First-principles data

Calculations on a surface Ta atom (bonded to 5 N, and to Cl of the adsorbate; 0.5 Å below the adsorbate-free surface's top heavy atom; one of 3 alike) beside reacted GaCl3 (split into Cl2Ga (on Ta) and Cl (on Ta)) on bare cubic TaN(100), distorted (coverage 0.65 per nm²) with PBEsol ΔSCF on r2SCAN+rVV10 geometries (remark: its lab check passed, but had no case like this; the thin slab distorts; the surface is metastable, as it has a lower form; the slab is probably too thin, so it may be 0.4 eV off; other products may be lower) yield a ΔEB(Ta 4f7/2) relative to the substrate line of -0.04 eV.